hafnium germanate(1 0 0) surface (space group #65), t_film = 9.8 Å / optB88-vdW / electron affinity: 7.50 eV
CdZnTe2, (11-20) film, about 9 Å thick ({110} on the underlying cubic axes), with Se for the outermost Te / DFT-PBEsol / electron affinity: 3.95 eV
Mg2SnBr6, sheet / DFT-PBEsol / electron affinity: 3.56 eV
In3As2Sb(11-20) surface (space group #156), t_film = 6.6 Å / DFT-PBEsol / electron affinity: 4.53 eV
thallium lead iodide(1 1 0) surface (space group #63), t_film = 4.4 Å / DFT-PBEsol / electron affinity: 4.38 eV
GaAlB2N4(0 1 0) surface (space group #8), t_film = 5.7 Å / DFT-PBEsol / electron affinity: 2.94 eV
InAlPBi(11-20) surface (space group #160), t_film = 6.5 Å / DFT-PBEsol / electron affinity: 4.67 eV
rock-salt lead telluride(0 0 1) surface, t_film = 9.8 Å / DFT (LDA) / electron affinity: 4.17 eV; vs expt.: PbTe (Fm-3m): electron affinity = 4.6 eV